Calculated properties

According to HSE06+D3, monoclinic Br6Mg2Sr (space group C2/m, #12) has a calculated direct band gap of 5.39 eV and a volumetric mass density of 3.97 g/cc.